Na2ScBr5 in Cmcm by r2SCAN+rVV10 shifted to the HSE06 gap -> index of refraction for a-polarized light (589 nm) 1.78, refractive index at 589 nm for light polarized along b 1.82, n (E ∥ c, λ = 589 nm) 1.84
Ti4AlSnN2 in P-6m2 by DFT-r2SCAN -> Fermi-level density of states g(EF) in the presence of SOC 0.46 per eV per atom
LaAg2Al4Si in P4/nmm by DFT-r2SCAN -> number of electrons in occupied 5d states per La atom 2.3, barycentre of the filled part of the La 5d band referenced to the Fermi energy -2.63 eV, number of electrons in occupied 4f states per La atom 0.2, barycentre of the filled part of the La 4f band referenced to the Fermi energy -1.69 eV, number of electrons in occupied 4d states per Ag atom 9.7, barycentre of the filled part of the Ag 4d band referenced to the Fermi energy -6.41 eV
La2Pt4CuZn3 in P-4m2 by DFT-r2SCAN -> hyperbolic bandwidth 0.00 eV, absorptive part ε2 of the interband dielectric function averaged from 800 to 2500 nm 43
Ti6PdZn in Pm-3 by DFT-r2SCAN -> mean Bader basin volume V_Bader of Ti 13.6 Å³, mean Bader basin volume V_Bader of Pd 25.6 Å³, mean Bader basin volume V_Bader of Zn 21.7 Å³
CuNbF6 in R-3 by DFT-r2SCAN -> energy above the convex hull 24 meV atom⁻¹, cohesive energy (E_coh) 4.77 eV atom⁻¹, crystallographic density Dx 4.10 g/cc
V5Ir4Pd in P4/mmm by DFT-r2SCAN -> volume 13.8 A^3/atom
Ba2InWO6 in I4/mmm by r2SCAN+U -> shear modulus G 79.2 GPa, Young's modulus E 203 GPa, Poisson's ratio 0.29, crystallographic density Dx 7.82 g/cc, bulk modulus −V(∂P/∂V) 158 GPa, elastic anisotropy index Aᵁ 0.09
Y7O6F9 in C2 by DFT-r2SCAN -> bulk modulus −V(∂P/∂V) 111 GPa
Ca3Te2 in R-3m by r2SCAN+rVV10 -> worst-axis resistivity scaling figure of merit ρ0 × λ 699 ×10⁻¹⁶ Ω m²
HfMnCo2Ir2Al2 in P-4m2 by DFT-r2SCAN -> shear modulus G 99.9 GPa, Young's modulus E 257 GPa, Poisson's ratio 0.29, crystallographic density Dx 11.9 g/cc, bulk modulus −V(∂P/∂V) 201 GPa, elastic anisotropy index Aᵁ 0.57
AuCrGeSe3 in Cmcm by DFT-r2SCAN -> abs(CQ) for Ge 36.6 MHz, highest zero-field quadrupole resonance frequency of the Ge nuclei 5.89 MHz
SnSe2 (tin diselenide) in Ibam by r2SCAN+rVV10 -> enthalpy of formation -0.33 eV atom⁻¹; vs experiment: SnSe2 (P-3m1): formation enthalpy = -124.7 kJ/mol (298 K)
Zn2VO4 in P4_122 by r2SCAN+U -> average Bader charge of Zn 1.36 e, average Bader charge of V 2.22 e, average Bader charge of O -1.23 e
La7AsS5 in Cmcm by r2SCAN+rVV10 -> density of electronic states at εF 0.50 per eV per atom
Cd(H2PO2)2 (cadmium hypophosphite) in C2/c by r2SCAN+rVV10 -> band gap pressure coefficient 1.3 meV/GPa, calculated dE_g/d ln V -0.03 eV, calculated hydrostatic deformation potential of the lowest direct gap (dE/d ln V) -0.01 eV, bulk modulus −V(∂P/∂V) 23.9 GPa